ZrLaNO2 in Imma by DFT-PBEsol => ΔHf -2.84 eV per atom
PtNiRu2Si2 in P4/mmm by SevenNet-l3i5 (machine-learned potential) => ΔHf -0.40 eV per atom
ZnRu2Nb in Fm-3m by r²SCAN-L => ΔHf -0.29 eV per atom
NiCo3Lu2Si4 in I2_12_12_1 by PET-OMat-S (machine-learned potential) => ΔHf -0.81 eV per atom
TiZr7 in Immm by MACE-MPA-0 (machine-learned potential) => ΔHf 0.09 eV per atom
ZnCd2Mg2O5 in Cm by DFT-PBEsol => ΔHf -1.77 eV per atom
In4GaAsSb4 in Imm2 by DFT-HSE06 (remark: doubtful: it includes the strain energy of another functional's geometry) => ΔHf -0.24 eV per atom
Fe2YO6 in P-31m by DFT-PBEsol => ΔHf -1.96 eV per atom
ZnPtFeTi in F-43m by DFT (LDA) (remark: doubtful: it includes the strain energy of another functional's geometry) => ΔHf -0.56 eV per atom
CsRb4H5 in R-3m by DFT-HSE06 => ΔHf -0.18 eV per atom
HfLiNO in Pmmn by DFT-r2SCAN => ΔHf -2.48 eV per atom
Cs2NiBi2 in Cmcm by DFT-PBEsol => ΔHf -0.24 eV per atom
InCdZn2Ca2Ba in R3m by SG4 => ΔHf -0.23 eV per atom
Pb3Sn3S4Se2 in P3m1 by DFT (LDA) (remark: doubtful: it includes the strain energy of another functional's geometry) => ΔHf -0.52 eV per atom
La2Au6Al in P-3m1 by MACE-MPA-0 (machine-learned potential) => ΔHf -0.70 eV per atom
Ni3Pt4Mn2Fe3 in P2/m by DFT-r2SCAN (remark: not the ground state; doubtful: it includes the strain energy of another functional's geometry) => ΔHf -0.28 eV per atom
Ba2PdO2F2 in I4/mmm by DFT-PBEsol => ΔHf -2.53 eV per atom
SnAuZr6 in Pm-3 by OFR2 => ΔHf -0.41 eV per atom
PtSn2S3Se3 in P3m1 by r²SCAN+D3(BJ) => ΔHf -0.48 eV per atom
Sn2AuPdCu2 in P4/nmm by PET-OMat-S (machine-learned potential) => ΔHf -0.18 eV per atom
Ti2Se3Te in P-6m2 by r²SCAN+D3(BJ) => ΔHf -1.04 eV per atom
Zn3Mg3Ni4Sr2 in P6/mmm by PET-OMat-S (machine-learned potential) => ΔHf -0.14 eV per atom
In3N2Sb in P31m by DFT-r2SCAN => ΔHf 0.16 eV per atom
AlSc3Cd2O8 in R-3m by LAK (remark: doubtful: it includes the strain energy of another functional's geometry) => ΔHf -3.06 eV per atom
Al3Au2 in P-3m1 by DFT-HSE06 => ΔHf -0.34 eV per atom
SnLi2GeS4 in Cm by DFT-r2SCAN => ΔHf -0.90 eV per atom
HgAg2GeSeTe3 in Aem2, Cm-ordered, unlike-pair fraction 42% by MS-PBEl (remark: doubtful: it includes the strain energy of another functional's geometry) => ΔHf -0.13 eV per atom
Cr2B3 in Cmcm by DFT-r2SCAN => ΔHf -0.33 eV per atom
D03 Fe3Ge, ferromagnetic configuration by DFT-r2SCAN (remark: doubtful) => ΔHf -0.03 eV per atom
Ba2GaNbO6 in Fm-3m by SCAN => ΔHf -2.95 eV per atom
Zn2TlKAs2 in P-3m1 by DFT-r2SCAN => ΔHf -0.38 eV per atom
Ti2Rh2MgZn in C2/m by SCAN+rVV10 (remark: doubtful: it includes the strain energy of another functional's geometry) => ΔHf -0.63 eV per atom